Calculations on In substituting for Zn (next to 4 Hf, 4 Y and 3 Zn) in Y2Hf3Zn2 in R3m (1 in 8) with PET-OMAD-S (machine-learned potential) yield a substitution energy of -0.06 eV.
With PET-OMat-S (machine-learned potential), we obtain for the Ge$_\text{Al}$ defect in tetragonal MnCo$_{3}$Al$_{2}$ in P4/mmm (on 1 of 8 sublattice sites) a substitution energy of 0.70 eV.
With vdW-DF3-opt1, we obtain for the Hg$_\text{Zn}$ defect in tetragonal Ni$_{6}$Zn$_{2}$N in P4/mmm (on 1 of 8 sublattice sites) (remark: doubtful: it includes the strain energy of another functional's geometry) a substitution energy of 1.09 eV.
With r²SCAN-L, we obtain for the Cd$_\text{Mg}$ defect in tetragonal Mg$_{2}$Au$_{9}$Ag in P4/mmm (on 1 of 4 sublattice sites) (remark: doubtful: it includes the strain energy of another functional's geometry) a substitution energy of 0.90 eV.
With PET-OMat-S (machine-learned potential), we obtain for the Pd$_\text{Au}$ defect in cubic Au$_{12}$Ge in Im$\bar{3}$ (on 1 of 24 sublattice sites) a substitution energy of -0.39 eV.
With HSE06 hybrid DFT, we obtain for the Si$_\text{P}$ defect in CdGeP$_{2}$ chalcopyrite (on 1 of 16 sublattice sites) (remark: doubtful: it includes the strain energy of another functional's geometry) a substitution energy of 1.64 eV.
Calculations on the Te$_\text{As}$ defect in a sheet of AsP$_{3}$ (on 1 of 12 sublattice sites) with HSE06 hybrid DFT yield a substitution energy of 1.31 eV.
With PET-OMat-S+D3(BJ) (machine-learned potential), we obtain for the Bi$_\text{Ge}$ defect in tetragonal Zn$_{2}$GeO$_{4}$ in I4$_{1}$/amd (on 1 of 4 sublattice sites) a substitution energy of 2.71 eV.